{"compound": "cyclo[C(CHC)CCCHCH] adsorbed on Ru(10-15) precovered with 8.9 O per nm²", "system": "1.35 nm² cell", "method": "rev-vdW-DF2", "remark": "the layer rearranges into a higher form than its reference, and a lower one may exist; the search may have missed a lower arrangement of the layer", "adsorbate net charge from Bader charge analysis [e]": -1.09, "Δφ on adsorption [eV]": -0.54, "highest adsorbate normal-mode frequency (harmonic approximation) [cm-1]": 3120}
{"compound": "Al2O3 film on the Si(001) substrate", "system": "O atom (bonded to 2 Al at 1.69 to 1.71 Å with an angle of 121°; 3.2 Å from the defect's centre; 2.4 Å into the amorphous Al2O3 from the interface) at a Si dangling bond (backed by two Si and one O) (charge 0; spin moment 1 μB; 0.6 Å into the Si from the interface) in a stack", "method": "PBEsol ΔSCF on HSE06 geometries", "remark": "atoms' shifts narrowly missed their lab check; one small model of the interface; the mean of any spin-split line", "O 1s BE shift (reference: mean peak position inside the amorphous Al2O3, defect absent) [eV]": -1.22}
{"compound": "the aqueous conversion of [FeCl2(OH)(H2O)2]⁻ (trigonal bipyramidal, quintet) to [FeCl2(OH)]⁻ (trigonal planar, quintet)", "system": "balanced by liquid water", "method": "LC-ωPBE-D3(BJ)/SMD//B3LYP-D4 with no outer waters", "remark": "not checked against measurements", "standard-state Gibbs free energy change (25 °C) [kJ mol⁻¹]": -1.8}
{"compound": "β-Si3N4(0001) with 6.0 NH2 and 6.0 NH per nm²", "system": "band of the Hf-N stretch of N bonded to two C and Hf (mixed with the rock of CH3 bonded to N; one mode per cell) at the reacting site before the step N-Hf(NH2)(NMe2)2* + NH3 → N-Hf(NH2)2(NMe2)* + HNMe2 (earlier: Hf(NMe2)4 binds at N-H and loses NMe2 as HNMe2, then NH3 replaces the grafted group's NMe2 with NH2, releasing HNMe2), 1.5 nm² cell", "method": "DFT (PBEsol)", "average bond length for the stretching mode [angstrom]": 2.057}